First-principles data

Compound	Symmetry	System	Functional	Remark	E − E(P213) [meV per atom]
cubic RuGe	F-43m, no. 216	-	r2SCAN	-	743.2
cubic cobalt monosilicide (CoSi)	Fm-3m, no. 225	-	GFN1-xTB (tight binding)	-	138.3
cubic cobalt monogermanide (CoGe)	F-43m, no. 216	-	PW91	doubtful: it includes the strain energy of another functional's geometry	637.1
β-quartz silica	-	-	non-SCC DFTB (tight binding)	-	-4.88
cubic iron monosilicide (FeSi)	Fm-3m, no. 225	-	PET-OMat-S (machine-learned potential)	not the ground state	771.1
RuSi	F-43m	-	LDA	-	1062
NiSi	P63/mmc	started as NiAs type	MACE-MPA-0 (machine-learned potential)	-	62.41